Computed values

DFT (PBEsol) predicts that ordered Sn0.25Ge0.75 [R3m] has an atomic volume of 25.7 A^3/atom.